Q: What does r2SCAN+rVV10 give for a free-standing (111) film of 3 cation layers cut from polar orthorhombic (Pca21) Hf0.5Zr0.5O2 (polar axis c, Hf and Zr in alternate planes, in-plane lattice relaxed, with areas as cut, bare) (remark: not checked against measurements; the k-mesh can miss a band edge)?
A: The ionization potential of the positively poled surface is 6.29 eV, the ionization energy of the negative polar surface is 7.49 eV, the electron affinity E_vac − EC on the side with positive bound polarization charge is 2.51 eV, the P− surface electron affinity is 3.71 eV and the calculated band gap (counting any surface states) is 3.78 eV.

Q: What does one-shot HSE06 on r2SCAN+rVV10 orbitals and geometries give for a free-standing (011) film of 8 cation layers cut from polar orthorhombic (Pca21) HfO2 (polar axis c, at +3% biaxial strain, bare, faces named by its polarization as cut) (remark: not checked against measurements; the film left that phase as it relaxed, and what it became depends on the search; the k-mesh can miss a band edge)?
A: The ionization potential of the positively poled surface is 7.05 eV, the ionization energy of the negative polar surface is 7.05 eV, the electron affinity E_vac − EC on the side with positive bound polarization charge is 1.47 eV, the P− surface electron affinity is 1.47 eV and the calculated band gap (counting any surface states) is 5.58 eV.

Task: estimate the r2SCAN+rVV10 result for a free-standing (011) slab of monoclinic (P21/c) ZrO₂ with 8 cation layers (per face and per 38 Å² cell: 1 O exchanged, each for 2 Cl) (remark: not checked against measurements; the k-mesh can miss a band edge).
Answer: mean IE of the two faces 8.58 eV, average electron affinity (EA) of the top and bottom surfaces 4.46 eV and calculated band gap (counting any surface states) 4.12 eV